DFT results

Q: What does PBEsol on HSE06 geometries give for the Hfᵢ defect in monoclinic hafnium(IV) oxide (charge -1, spin 1/2, about C1 symmetry, nucleus: Hf with 6 O at 2.11 to 2.50 Å and 3 Hf at 2.61 to 2.84 Å, part of the defect and with the most spin)?
A: The Voronoi atomic spin population ρ is 0.210 electrons.